First-principles data

formula & space group & method & result \\
\hline
Ba2PdAu7 & P-4m2 & r²SCAN & ρλ along the worst axis 37.7 ×10⁻¹⁶ Ω m² \\
trigonal TiNpNaO$_{6}$ & P$\bar{3}$1c & r2SCAN shifted to the HSE06 gap & index of refraction at 589 nm for light polarized perpendicular to the c-axis 2.38; refractive index along the c axis at 589 nm 2.00 \\
Ba2Pd6PtGe & C2/m & r²SCAN & real relative permittivity (n² − k²) at 633 nm 0.81; imaginary relative permittivity (2nk) at 633 nm 22 \\
NaTl3Np2S6 & C2/m & r2SCAN+rVV10 & enthalpy of formation -1.3 eV atom⁻¹ \\
orthorhombic AlCu$_{4}$Ti & Cmmm & r²SCAN & reflectivity for light of wavelength 450 nm 50 %; reflectivity for light of wavelength 550 nm 51 %; reflectivity for light of wavelength 633 nm 53 %; reflectivity for light of wavelength 650 nm 53 % \\
orthorhombic Pd$_{6}$Ti$_{5}$Mg & Immm & r²SCAN & average Bader volume of Mg 5.3 Å^3; average Bader volume of Ti 10.8 Å^3; average Bader volume of Pd 21.1 Å^3 \\
tetragonal HfPuBa$_{2}$N$_{4}$ & P4mm & r²SCAN & saturation magnetization 0.31 T \\
hexagonal GaRhNb & P$\bar{6}$m2 & r²SCAN & CIELAB lightness 81; a* 1; CIE b* 1; CIELAB chroma C* 1 \\